Computed values

Within DFT-r2SCAN, NaClF₅ (space group Cmcm) is found to have an avg. Bader charge (Na) of 0.93 e, an avg. Bader charge (Cl) of 1.58 e and an avg. Bader charge (F) of -0.50 e. Within r2SCAN+U, CrNa₂Cl₄ (space group P2₁/c) is found to have a modulus of the chromium nuclear quadrupole coupling e²Qq/h of 19.5 MHz and a maximum chromium nuclear quadrupole resonance (NQR) frequency of 9.75 MHz. Within DFT-r2SCAN, Ta₃SiN (space group Cmcm) is found to have an E_f of -0.84 eV/atom. Ti₃MnO₈ (space group P6₃mc) was studied in r2SCAN+U, where its Vzz at the Mn nucleus equals -0.91 ×10²¹ V/m², its EFG asymmetry parameter η at the Mn site equals 0.00, its modulus of the manganese nuclear quadrupole coupling e²Qq/h equals 7.28 MHz, its maximum manganese nuclear quadrupole resonance (NQR) frequency equals 2.18 MHz, its Vzz at the Ti nucleus equals 3.58 ×10²¹ V/m² and its EFG asymmetry parameter η at the Ti site equals 0.53.